compound & symmetry & method & mean atomic volume [A^3/atom] \\
\hline
Mn$_2$F$_3$ & P$\bar{3}$1m & r²SCAN+U & 18.4 \\